Calculated properties

a-As15Sb40Se33S12 / r²SCAN (remark: a learned potential made the glass) / static dielectric constant 26.9
amorphous Y36Si35Al29 oxynitride with 20% N / r²SCAN (remark: a learned potential made the glass) / formation energy -2.889 eV/atom
a-Si0.95Al0.05O0.907N0.712 / r²SCAN+rVV10 (remark: a learned potential made the glass) / density 2.632 g/cm³ / Young's modulus 141 GPa / mean coordination of the cations 3.98 / mean bond length 1.693 Å / formation energy -2.01 eV/atom
amorphous Ti81W19 oxide / r²SCAN+rVV10 (remark: a learned potential made the glass) / density 4.559 g/cm³ / Young's modulus 89.8 GPa / mean coordination of the cations 5.39 / mean bond length 1.913 Å / formation energy -3.03 eV/atom
a-B0.64Si0.19Al0.17O1.478N0.078 / r²SCAN with HSE06's shift (remark: a learned potential made the glass) / calculated Tauc gap 6.64 eV / refractive index at 633 nm 1.497
amorphous 29.9In2O3·33.8ZnO·29.9SnO2·6.5WO3 / r²SCAN with HSE06's shift (remark: a learned potential made the glass) / refractive index at 633 nm 2.087
W57Nb12Si31 amorphous alloy / r²SCAN (remark: a learned potential made the glass) / density 13.44 g/cm³ / mean coordination 12.3 / mean bond length 2.811 Å / formation energy 0.0386 eV/atom
a-Ge47Se53 / r²SCAN with HSE06's shift (remark: a learned potential made the glass) / refractive index at 1550 nm 3.315